Formula & Symmetry & Method & Result \\
\hline
CsNaS & P4/nmm & r2SCAN+rVV10 & density 3.52 g cm⁻³; formation energy with respect to competing phases -48 meV per atom; cohesive energy 2.99 eV per atom \\
LaRh2P2 & P4/nmm & r2SCAN & density 7.97 g cm⁻³; formation energy with respect to competing phases 2 meV per atom; cohesive energy 5.55 eV per atom; electronic density of states at the Fermi level N(E_F) 0.50 per eV per atom \\
epsilon-Au3In & - & r2SCAN & density 15.93 g cm⁻³; formation energy with respect to competing phases 1 meV per atom; cohesive energy 3.31 eV per atom; electronic density of states at the Fermi level N(E_F) 0.31 per eV per atom \\
Bi5Ru2O12 & C2/m & r2SCAN & density 8.73 g cm⁻³; cohesive energy 4.29 eV per atom \\
MnFe2Co3 & P4/mmm & revTPSS & density 8.49 g cm⁻³; electronic density of states at the Fermi level N(E_F) 0.28 per eV per atom \\
KPt2 & Fd-3m & r2SCAN & density 12.26 g cm⁻³; formation energy with respect to competing phases 46 meV per atom; cohesive energy 4.35 eV per atom; electronic density of states at the Fermi level N(E_F) 0.36 per eV per atom \\
Mg7SiN6 & Ibam & r2SCAN & density 2.96 g cm⁻³; formation energy with respect to competing phases 83 meV per atom; cohesive energy 4.21 eV per atom \\
Y2Cu2Ge3 & Cmcm & r2SCAN & density 6.66 g cm⁻³; formation energy with respect to competing phases 11 meV per atom; cohesive energy 4.63 eV per atom; electronic density of states at the Fermi level N(E_F) 0.38 per eV per atom \\